rhombohedral LaAlO3 [R-3c], F on O's site next to interstitial H, charge 0, atom: O with 2 Al at 1.87 to 1.94 Å and 4 La at 2.34 to 3.15 Å, 2.1 Å from the defect
functional: r2SCAN ΔSCF
remark: such values missed their lab check
core-level O 1s binding-energy shift (relative to the perfect crystal): -0.41 eV
initial-state part of the O 1s shift (relative to the perfect crystal): -0.33 eV
final-state (screening) part of the O 1s shift (relative to the perfect crystal): -0.08 eV

Ta(NtBu)(NEt2)3 adsorbed on Ge(100)-(2×1), with one H on each dimer atom, intact molecule, surface coverage 0.39 nm^-2
functional: RPBE-D3//r2SCAN+rVV10
remark: not checked against measurements
adsorption energy (negative if bound): -0.76 eV

clean, distorted cubic TaN(100) surface, C atom (bonded to H, 2 C and Co; one of 4 alike) of intact adsorbed CoCp2, surface coverage 0.65 nm⁻²
functional: RPBE ΔSCF on r2SCAN+rVV10 geometries
remark: not checked against measurements; the thin slab distorts; the surface is metastable, as it has a lower form; partly dissociated, with a bond stretched by over 18%; the slab is probably too thin, so it may be 0.4 eV off
core-level C 1s binding-energy shift (relative to C bonded to 4 H in gaseous CH4, after adding the adsorbate-free surface's work function): -3.45 eV

amorphous InGaZnO4 (cooled at 270 K/ps), O atom (neighbours Ga at 1.83 Å (which has 4 O), Ga at 1.93 Å (5 O), Ga at 2.08 Å (5 O)), defect-free, quenched sample 5, 1 eV broadening, energy scale calibrated to ZnO's measured peak
functional: r2SCAN with half a core hole
remark: such values missed their lab check; a learned potential made the glass
onset of the O K-edge absorption (where the cross-section reaches 0.25 Mb): 532.41 eV
centroid of the O K-edge absorption (over 528 to 548 eV): 539.11 eV
peak energy of the O K-edge absorption (1st of 4 peaks): 534.1 eV
peak energy of the O K-edge absorption (2nd of 4 peaks): 536.1 eV
peak energy of the O K-edge absorption (3rd of 4 peaks): 539.6 eV
peak energy of the O K-edge absorption (4th of 4 peaks): 540.9 eV